Calculated properties

Within r²SCAN+D3(BJ), a two-dimensional (2D) nanosheet of Ca<sub>2</sub>In<sub>2</sub>S<sub>5</sub> (bilayer, 180° twist, S on top of S) is found to have an E<sub>vac</sub> − E<sub>CBM</sub> of 4.62 eV.

A two-dimensional (2D) nanosheet of At<sub>2</sub>Sn (bilayer, parallel stacking, At over Sn) was studied in LDA+SOC, where its E<sub>vac</sub> − E<sub>CBM</sub> equals 4.23 eV.

Within HSE06+D3, a two-dimensional (2D) nanosheet of SSb<sub>2</sub>Se<sub>2</sub> (bilayer, parallel stacking, Se over S) is found to have an E<sub>vac</sub> − E<sub>CBM</sub> of 4.83 eV.

Within PBEsol+SOC, a two-dimensional (2D) nanosheet of At<sub>2</sub>Pb (2L, θ = 0°, At aligned over a deeper At atom) is found to have an E<sub>vac</sub> − E<sub>CBM</sub> of 4.35 eV.

Within rev-vdW-DF2, a sheet of LaFI2 (two layers, turned 180°, I over F) is found to have an E<sub>vac</sub> − E<sub>CBM</sub> of 3.99 eV.

A two-dimensional (2D) nanosheet of silicon disulfide was studied in r²SCAN+D3(BJ), where its E<sub>vac</sub> − E<sub>CBM</sub> equals 4.96 eV.

Within LDA, a two-dimensional (2D) nanosheet of boron monoselenide (bilayer, parallel stacking, Se over Se) is found to have an E<sub>vac</sub> − E<sub>CBM</sub> of 3.39 eV.

Within HISS, a two-dimensional (2D) nanosheet of chromium sulfide chloride (bilayer, parallel stacking, Cl over Cl) (remark: doubtful) is found to have an E<sub>vac</sub> − E<sub>CBM</sub> of 5.68 eV.

Within r²SCAN+rVV10, a sheet of Te2As2S is found to have an E<sub>vac</sub> − E<sub>CBM</sub> of 3.89 eV.

A sheet of Po2Bi2S (two layers, parallel, Po over S) was studied in rev-vdW-DF2, where its E<sub>vac</sub> − E<sub>CBM</sub> equals 4.63 eV.

Within r²SCAN+D3(BJ), a two-dimensional (2D) nanosheet of scandium(III) selenide (2L, θ = 0°, Se aligned over a deeper Se atom) is found to have an E<sub>vac</sub> − E<sub>CBM</sub> of 4.93 eV.

A two-dimensional (2D) nanosheet of gallium selenide was studied in r²SCAN+D3(BJ), where its E<sub>vac</sub> − E<sub>CBM</sub> equals 3.62 eV.

Within LDA, a sheet of GaAlSeS (two layers, turned 180°, Se over S) (remark: doubtful) is found to have an E<sub>vac</sub> − E<sub>CBM</sub> of 3.66 eV.

Within HISS, a two-dimensional (2D) nanosheet of Ga<sub>2</sub>Mg<sub>2</sub>S<sub>5</sub> (bilayer, parallel stacking, S over S) is found to have an E<sub>vac</sub> − E<sub>CBM</sub> of 3.47 eV.

A sheet of NiO2 (two layers, turned 180°, O over O) was studied in LDA, where its E<sub>vac</sub> − E<sub>CBM</sub> equals 7.12 eV.

A two-dimensional (2D) nanosheet of S<sub>2</sub>Sb<sub>2</sub>Te (bilayer, 180° twist, S on top of S) was studied in rev-vdW-DF2, where its E<sub>vac</sub> − E<sub>CBM</sub> equals 5.05 eV.

Within HSE12s, a two-dimensional (2D) nanosheet of SeTe<sub>2</sub> (bilayer, parallel stacking, Te over Se) (remark: doubtful) is found to have an E<sub>vac</sub> − E<sub>CBM</sub> of 5.29 eV.

A two-dimensional (2D) nanosheet of AsGaSiTe (bilayer, parallel stacking, Te over Te) was studied in BEEF-vdW (remark: doubtful), where its E<sub>vac</sub> − E<sub>CBM</sub> equals 4.74 eV.

A two-dimensional (2D) nanosheet of HSe<sub>2</sub>V (bilayer, 180° twist, Se on top of H) was studied in r2SCAN, where its E<sub>vac</sub> − E<sub>CBM</sub> equals 4.38 eV.

Within TASK, a two-dimensional (2D) nanosheet of Bi<sub>2</sub>Pb<sub>2</sub>S<sub>5</sub> (bilayer, 180° twist, S on top of S) is found to have an E<sub>vac</sub> − E<sub>CBM</sub> of 4.58 eV.

Within r²SCAN+D3(BJ), a two-dimensional (2D) nanosheet of HNbS<sub>2</sub> (bilayer, parallel stacking, S over S) is found to have an E<sub>vac</sub> − E<sub>CBM</sub> of 4.35 eV.

A two-dimensional (2D) nanosheet of HfSSe (bilayer, parallel stacking, Se over Hf) was studied in PBE0@PBE (remark: doubtful), where its E<sub>vac</sub> − E<sub>CBM</sub> equals 4.37 eV.

A sheet of Po3Bi2 (two layers, parallel, Po over a deeper Po) was studied in LDA, where its E<sub>vac</sub> − E<sub>CBM</sub> equals 4.75 eV.

Within HSE06, a two-dimensional (2D) nanosheet of neptunyl fluoride is found to have an E<sub>vac</sub> − E<sub>CBM</sub> of 6.07 eV.